CsC2O2 [C2/m], +1.2% uniaxial strain along [010] / MS1 (remark: doubtful: it relaxed to a cell whose proportions differ from the given one's by over 8%) / volume 20.1 Å³ per atom
chalcopyrite MgGeP2 / r2SCAN meta-GGA / volume 22.0 Å³ per atom
Y3In2Ag [P-3m1] / PET-OMAD-S (machine-learned potential) / volume 24.8 Å³ per atom
V3MoN4 [P-6m2] / HISS+SOC / volume 8.6 Å³ per atom